First-principles data

[GGA-PBE] CoGeMnNi (F-43m): formation energy = -0.18 eV per atom
[PW91] Hg3Zn5S8 (P3m1) (remark: doubtful: it includes the strain energy of another functional's geometry): formation energy = -0.56 eV per atom